Simulation summary

According to r2SCAN+rVV10, a free-standing (110) film of 4 cation layers cut from rutile (P42/mnm) GeO2 (2×1 cell, with 1 × (O added as a peroxide) on each face per 36 Å² cell) (remark: not checked against measurements) has a mean bond length of peroxide-type O with 2 cation bonds at the surface of 1.98 Å and a mean Bader atomic charge of peroxide O with cation coordination number 2 at the surface of -0.69 e.